First-principles data

| Compound | Space group | Case | Method | Atomic volume [Å^3/atom] |
|---|---|---|---|---|
| ordered Al0.25In0.75Br3 | C2, no. 5 | (100) in-plane biaxial strain of +0.8% | rev-vdW-DF2 | 30.8 |
| PbTa5Ge6 | Cmmm, no. 65 | - | PET-OMat-S (machine-learned potential) | 19.2 |
| WCo4Al3 | I4/mmm, no. 139 | - | SevenNet-l3i5 (machine-learned potential) | 12.5 |
| Ag2GaBiGeO6 | C2, no. 5 | - | r2SCAN meta-GGA | 14.6 |
| MgPdNiIn | F-43m, no. 216 | - | PET-OMat-S (machine-learned potential) | 16.0 |
| MnAg3Se4 | I-42m, no. 121 | ↑↓↑↓ spin stacking of (001) planes | DFT (PBEsol) | 23.7 |
| Ca2LaPt2PdSn3 | Amm2, no. 38 | - | r2SCAN meta-GGA | 22.7 |
| Hf2Co2Ag | P4/mbm, no. 127 | - | DFT (PBEsol) | 15.5 |